Calculated properties

r2SCAN+rVV10 on r2SCAN geometries run on initially clean TiN(100) surface with Cl added to a coverage of 11.2 × 10¹⁴ cm⁻², recoil ejection of Cl from the surface, chlorine at the very top of the slab, attached through 1 Cl–Ti bond, recoiling perpendicularly outward, 0 K, 0.71 nm² cell (remark: not checked against measurements) finished: energy required to fully detach neutral Cl without re-optimisation of any atomic positions = 3.61 eV
ωB97M-V//ωB97X-D3(BJ) run on gas-phase dissociation Zr(allyl)Cl3⁺ → ZrCl3 + allyl⁺ (remark: not checked against measurements) finished: reaction energy for dissociation at 0 K = 2.26 eV
scalar-relativistic r2SCAN run on S + Os system (two neutral atoms in free space), lowest-energy electronic solution found, vs. two non-interacting atoms (remark: not checked against measurements) finished: interaction energy at a separation of 0.7 Å = 545.9 eV, interaction energy at a separation of 0.8 Å = 331.1 eV, interaction energy at a separation of 0.9 Å = 201.8 eV
GGA-PBEsol run on Sc-substituted wurtzite AlN (41.7% cation-site substitution), (0001) thin film under -3% biaxial strain, one quasirandom Al28Sc20N48 supercell, monodomain state (remark: not checked against measurements) finished: piezoelectric stress constant e33 = 1.77 C m⁻², piezoelectric stress constant e31 = -0.78 C m⁻², piezoelectric stress constant e15 = -0.42 C m⁻², clamped-film piezoelectric coefficient e31,f = -1.84 C m⁻²